Calculated properties

praseodymium arsenate (I4_1/a), electrons as charge carriers; r²SCAN + spin-orbit coupling; Seebeck coefficient at 300 K and a carrier concentration of 1e+18 cm⁻³ -551 uV/K; Seebeck coefficient at 300 K and a carrier concentration of 1e+19 cm⁻³ -366 uV/K; Seebeck coefficient at 300 K and a carrier concentration of 1e+20 cm⁻³ -226 uV/K; Seebeck coefficient at 300 K and a carrier concentration of 1e+21 cm⁻³ -99 uV/K